Compound  Symmetry  Theory  Remark  Density of states within about 0.2 eV of the Fermi level [states/eV per atom]
N3 Ta2 V1  P6̄m2  DFT (PBEsol)  doubtful  0.075